We ran GGA-PBEsol on Fe2CoPd (P4/mmm) and found that its elastic constant C12 is 105.9 GPa, its elastic constant C13 is 175.9 GPa, its elastic constant C33 is 276.2 GPa, its elastic constant C44 is 110.3 GPa and its largest spin moment on one atom is 2.794 μB.